Formula	Space group	Method	Remark	Excess enthalpy over a mechanical mixture of I4/mmm Bi<sub>2</sub>O<sub>2</sub>Te and I4/mmm Bi<sub>2</sub>S<sub>2</sub>Te [meV per atom]
Bi4S3OTe2	C222	SevenNet-l3i5 (machine-learned potential)	doubtful: the cell and its end members may not have kept one structure	41.89